DFT results

When monoclinic Rb₃Pa₂UN₆ (C2/m) is calculated with DFT (r2SCAN), the electron mass (normal to the ab plane) is 1.2 m_e, the electron mass (along a) is 1.9 m_e and the electron mass (along b) is 1.9 m_e.
We ran DFT (r2SCAN) on SrTcTeO6 (P312) and found that its electron mass (in the ab plane) is 2.0 m_e and its electron mass (along c) is 16 m_e.
We ran DFT (r2SCAN) on monoclinic Li₂EuGeSe₂S₂ (C2) and found that its electron mass (at 12° from the normal to the bc plane) is 0.41 m_e, its electron mass (along b) is 0.52 m_e and its electron mass (at 12° from c) is 0.53 m_e.
When rhombohedral Ba₄HfO₆ (R3̄c) is calculated with DFT (r2SCAN), the electron mass (in the ab plane) is 3.8 m_e and the electron mass (along c) is 2.6 m_e.
We ran r²SCAN+U on Na2CdNiF6 (P21/c) and found that its electron mass (at 8° from [10−1]) is 0.55 m_e and its electron mass (across that direction) is 0.54 m_e.
We ran r²SCAN+rVV10 on monoclinic KNaAgP (P2₁/m) and found that its electron mass (along b) is 0.14 m_e, its electron mass (at 9° from c) is 0.68 m_e and its electron mass (at 9° from the normal to the bc plane) is 0.84 m_e.
We ran DFT (r2SCAN) on LiEu2RuO6 (P21/c) and found that its electron mass (at 16° from the normal to the bc plane) is 11 m_e and its electron mass (at 16° from c) is 27 m_e.
When monoclinic Rb₃PbCr₂Br₉ (Cm) is calculated with r²SCAN+U+rVV10, the electron mass (at 20° from [10−1]) is 0.59 m_e, the electron mass (along b) is 0.60 m_e and the electron mass (along [101]) is 4.0 m_e.